Computed values

| crystal | symmetry | case | functional | remark | result |
|---|---|---|---|---|---|
| Sc2Pd3Au4 intermetallic | C2/m | - | r²SCAN | - | bandgap calculated with spin–orbit coupling (SOC) 0.00 eV |
| Ba3Ca intermetallic | P4/mmm | - | r²SCAN | - | average QTAIM charge of Ba 0.30 e; average QTAIM charge of Ca -0.91 e |
| CuSc6S5 | C2/m | - | r²SCAN | - | Cu 3d orbital occupancy per atom 9.6; DOS-weighted average of E − E_F over occupied Cu 3d states -3.60 eV; Sc 3d orbital occupancy per atom 2.0; DOS-weighted average of E − E_F over occupied Sc 3d states -3.03 eV; S 3p orbital occupancy per atom 4.8; DOS-weighted average of E − E_F over occupied S 3p states -5.35 eV |
| K3GdI6 | C2 | - | r2SCAN+rVV10 | - | formation energy per atom -1.6 eV per atom |
| CsCr(PO4)2 | P-3 | - | r2SCAN+U | - | formation energy per atom -2.2 eV per atom |
| NiPtAu2Sn6 intermetallic | P2_1/c | - | r²SCAN | - | Ni-3d N(E_F) per eV per Ni atom 0.33; Pt-5d N(E_F) per eV per Pt atom 0.17; Au-5d N(E_F) per eV per Au atom 0.088; Sn-5s N(E_F) per eV per Sn atom 0.069; Sn-5p N(E_F) per eV per Sn atom 0.37 |
| copper nickel selenide CuNiSe4 | C2/m | - | r²SCAN | - | unscreened Drude ħω_p 4.68 eV; lowest of the three principal unscreened plasma energies 3.56 eV; lowest plasmon energy 20.50 eV; −Re(ε)/Im(ε) at a wavelength of 633 nm 0.77; solar absorptivity of the opaque material 31 %; visible light transmittance of a 10 nm film 24 % |
| strontium yttrium nickel telluride SrYNiTe3 | C2/m | - | r2SCAN+rVV10 | - | net spin moment 0.0 μB per atom |
| Na2ZnP2O7 | P42/mnm | - | r²SCAN | - | nearest-neighbour bond length d(P–O) 1.50 Å; nearest-neighbour bond length d(Zn–O) 1.93 Å; nearest-neighbour bond length d(Na–O) 2.37 Å |
| Sc2W3Ge4 | P21/c | - | r²SCAN | - | electric field gradient (EFG) V_zz at scandium nuclei -0.79 ×10²¹ V/m²; scandium electric field gradient (EFG) asymmetry parameter 0.55; absolute value of the nuclear quadrupole coupling constant of scandium 4.19 MHz; max. NQR freq. (Sc) 0.869 MHz |
| europium nickel germanide EuNi9Ge4 | I4/mcm | 151Eu Mössbauer resonance | r²SCAN | - | chemical isomer shift of europium with respect to EuF3 -8.4 mm/s; Eu quadrupole interaction eQV_zz 1.38 mm/s; electric field gradient (EFG) V_zz at europium nuclei 1.10 ×10²¹ V/m²; europium electric field gradient (EFG) asymmetry parameter 0.00 |
| manganese indium zirconium sulfide MnIn2Zr2S6 | C2/m | - | r²SCAN | - | nearest-neighbour bond length d(Mn–S) 2.57 Å; nearest-neighbour bond length d(Zr–S) 2.57 Å; nearest-neighbour bond length d(In–S) 3.10 Å |
| strontium zinc nitride Sr4ZnN | C2/m | - | r2SCAN+rVV10 | - | absolute value of the nuclear quadrupole coupling constant of nitrogen 0.423 MHz; max. NQR freq. (N) 0.378 MHz |
| neodymium plutonium oxide Nd6PuO12 | R-3 | - | HSE06 | 4f levels left out | theoretical energy gap 2.7 eV |
| vanadium ruthenium boride V2RuB2 | Cmmm | - | r²SCAN | - | optical reflectivity R at 450 nm 56 %; optical reflectivity R at 550 nm 56 %; optical reflectivity R at 633 nm 57 %; optical reflectivity R at 650 nm 57 % |
| MgGa2Br2Cl6 | P-3 | - | r2SCAN+SOC | - | band gap E_g including spin-orbit coupling (r2SCAN) 3.85 eV |
| Sr2Au6In | P-3m1 | - | r²SCAN | - | Sr-4d N(E_F) per eV per Sr atom 0.34; Au-5d N(E_F) per eV per Au atom 0.065; In-5s N(E_F) per eV per In atom 0.10; In-5p N(E_F) per eV per In atom 0.42 |
| yttrium titanium telluride Y2TiTe4 | C2/m | - | r2SCAN+rVV10 | - | m* of holes at 17° from the normal to (001) 0.76 m_0; m_h* along b 1.2 m_0; hole effective mass at 17 degrees from the crystallographic a direction 1.4 m_0 |
| lanthanum hafnium oxide La2HfO5 | C2/c | - | r2SCAN shifted to the HSE06 gap | - | direct-transition absorption onset at α = 1 × 10⁴ cm⁻¹ 5.28 eV; theoretical blueshift of the absorption onset from the bandgap 0.42 eV; direct-transition absorption onset at α = 10 × 10⁴ cm⁻¹ 5.92 eV; 589 nm absorption coefficient due to k-conserving transitions 0.00 per μm; maximum theoretical PV efficiency for a 0.5-micrometer-thick absorber (direct absorption only) 0.0 % |
| cadmium nickel chloride CdNi2Cl6 | P-31m | - | HSE06 | - | theoretical smallest direct gap 4.53 eV |
| Ag3(PF6)Br2 | C2/m | - | r²SCAN | - | Ag 4d orbital occupancy per atom 9.9; occupied Ag 4d band centre relative to the VBM -2.16 eV; P 3p orbital occupancy per atom 0.8; occupied P 3p band centre relative to the VBM -8.42 eV; Br 4p orbital occupancy per atom 5.5; occupied Br 4p band centre relative to the VBM -2.78 eV |
| Hf6SnBi intermetallic | Pm-3 | - | r²SCAN | - | σ_abs/V for a small spherical nanoparticle in water at λ = 400–700 nm 15 μm²/μm³; σ_abs/V for a small spherical nanoparticle in water at λ = 700–1350 nm 5.7 μm²/μm³ |
| CaScZn17 intermetallic | R3m | - | r²SCAN | - | interband contribution to ε_2 at 0.5 eV 155; interband contribution to ε_2 at 0.75 eV 79; interband contribution to ε_2 at 1 eV 40; interband contribution to ε_2 at 1.25 eV 29; interband contribution to ε_2 at 1.5 eV 29; interband contribution to ε_2 at 2 eV 27 |
| Y3Cu2Ga3 intermetallic | Cmcm | - | r²SCAN | - | stiffness matrix element C11 160 GPa; stiffness matrix element C12 57.4 GPa; stiffness matrix element C13 53.6 GPa; stiffness matrix element C22 131 GPa; stiffness matrix element C23 45.3 GPa; stiffness matrix element C33 145 GPa |